DFT results

| Compound | Symmetry | System | Functional | Remark | Result |
|---|---|---|---|---|---|
| Fm-3m SrO(100)/P42/mnm MnF2(100) | - | - | r2SCAN+rVV10 | - | work of separation per unit area 0.540 J/m^2; minimum atom–atom distance between film and substrate 1.97 angstrom; interfacial dipole energy -1.57 eV |
| Pnma PtGe(011)/P63mc BeO(10-10) | - | - | r2SCAN+rVV10 | this method failed a lab check: work of separation | work of separation per unit area 0.547 J/m^2 |
| Im-3 IrAs3(100) on top of I-42m Cu2CdGeTe4(001) | - | - | r2SCAN+rVV10 with HSE06 band edges | - | valence band offset of IrAs3 with respect to Cu2CdGeTe4 0.518 eV; conduction band offset of IrAs3 with respect to Cu2CdGeTe4 0.722 eV |
| chalcopyrite BeSnAs2 | I-42d | (110) surface | r2SCAN+rVV10 | - | ionization energy 5.15 eV |